Computed values

Task: estimate the MACE-MPA-0 (machine-learned potential) result for a (110)-oriented C1b MnNiSb surface (d_slab = 6.3 Å).
Answer: surface formation energy 1.11 J m-2

Q: What does PBEsol give for a (11-20)-oriented CuPt-ordered In0.5Ga0.5Sb surface (d_slab = 4.5 Å)?
A: The surface formation energy is 0.40 J m-2.

Task: estimate the r²SCAN result for a (110)-oriented tetragonal SnO2 surface (I-42d, No. 122) (d_slab = 8.3 Å) (remark: doubtful: it includes the strain energy of another functional's geometry).
Answer: surface formation energy 0.17 J m-2

Q: What does EAM (force field) give for a (10-10)-oriented α-Mg surface (d_slab = 16.5 Å)?
A: The surface formation energy is 0.38 J m-2.
Measurements on Mg (P63/mmc) find a mean surface energy of 0.79 J/m².

Task: estimate the PBEsol result for a (11-20)-oriented rhombohedral ordered Sc0.5Al0.5N surface (R-3m, No. 166) (d_slab = 9.1 Å).
Answer: surface formation energy 2.81 J m-2

Q: What does PBEsol give for a (110)-oriented tetragonal CuNiFeCr surface (P4mm, No. 99) (d_slab = 6.9 Å)?
A: The surface formation energy is 2.58 J m-2.

Task: estimate the EAM (force field) result for a (10-10)-oriented hexagonal PbMg5 surface (P-62m, No. 189) (d_slab = 19.3 Å).
Answer: surface formation energy 0.45 J m-2

Task: estimate the SCAN result for a (010)-oriented monoclinic Ge2Sb2Te5 surface (Cm, No. 8) (d_slab = 12.0 Å) (remark: doubtful: it includes the strain energy of another functional's geometry).
Answer: surface formation energy 0.19 J m-2